DFT results

GGA-PBE run on Ga [C2/c] finished: shortest distance between gallium and a neighbouring atom = 2.755 Å
r²SCAN run on GaYO3 [C2/m] finished: shortest distance between gallium and a neighbouring atom = 1.832 Å
GGA-PBEsol run on beta-Ga2O3 [C2/m] finished: shortest distance between gallium and a neighbouring atom = 1.839 Å